DFT results

crystal, case, functional, remark, avg. bond length (stretching bonds) [angstrom]
α-quartz SiO2(10-10) with 7.6 vicinal silanols per nm², "band of the O-H stretch of hydrogen-bonded OH bonded to Si (the higher in wavenumber of 2 such; one mode per cell) at the reacting site after the step O-H* + HfCl4 → O-HfCl3* + HCl, 1.3 nm² cell", rev-vdW-DF2, the product may have lower forms, 0.985